DFT results

formula, system, theory, remark, ¹⁷O quadrupolar coupling constant C_Q [MHz]
amorphous InGaZnO₄ with a low mass density of 5.53 g cm⁻³, "O atom (bonded to 2 In, 1 Ga and 1 Zn at 1.81 to 2.42 Å), non-defective cell, melt-quench realization 5", r2SCAN with semicore states, such values missed their lab check; a learned potential made the glass, 2.33